Simulation summary

HSE06@PBE gives CuAu-ordered Ga0.5In0.5P (+2.4% biaxial strain in (001), no Poisson relaxation) a calculated band gap Eg of 1.45 eV. When Ga0.5In0.5P (phase not stated) is measured, the band gap is 1.83 eV (p-type).

HSEsol gives Ca3Zn6As3BiP2 [No. 157] (ε_[11-20] = +0.8%, uniaxial) a calculated band gap Eg of 0.98 eV.

HSEsol gives TiO2 [P42/nmc] (on the lattice of HfO2) a calculated band gap Eg of 3.17 eV. In the lab, unstrained TiO2 (phase not stated) shows a band gap of 3.2 eV (bulk).

PBE+D3 gives ordered InTe0.5Se0.5 [No. 160] (remark: doubtful: the gap is so narrow that the bands may be crossed or inverted) a calculated band gap Eg of 0.11 eV.

rev-vdW-DF2 predicts that VW3S7Se [P3m1] (on the lattice of NbW3S7Se) has a calculated band gap Eg of 0.00 eV.

r²SCAN predicts that Au2In [No. 194] (under an applied pressure of 15 GPa) has a calculated band gap Eg of 0.00 eV.

r²SCAN gives ZnSiCS [No. 156] (in the CdSiCS lattice) a calculated band gap Eg of 0.82 eV.

HSE predicts that Al2NP [No. 156] has a calculated band gap Eg of 0.25 eV.

HSE gives a 2D sheet of dibismuth triselenide a calculated band gap Eg of 1.43 eV.

HSEsol predicts that orthorhombic perovskite barium metatitanate has a calculated band gap Eg of 3.81 eV. As measured, BaTiO3 (tetragonal, P4mm) has a band gap of 3.3 eV.

SCAN gives hafnium germanate [No. 88] a calculated band gap Eg of 4.87 eV.

r²SCAN predicts that a sheet of GaSe (+1% uniaxial strain along a shortest lattice vector) has a calculated band gap Eg of 2.36 eV.

HSE06@PBE gives LiAgF2 [R-3m] a calculated band gap Eg of 3.21 eV.

GGA-PBE gives ditantalum pentoxide [No. 65] a calculated band gap Eg of 2.20 eV. In the lab, Ta2O5 (phase not stated) shows a band gap of 4.0 eV.

r²SCAN predicts that Ta3NbC4 [C2/m] (+1.6% uniaxial strain along [010], other dimensions held) has a calculated band gap Eg of 0.00 eV.

HSE06@PBE gives MgPbO2 [P4/nmm] a calculated band gap Eg of 2.85 eV.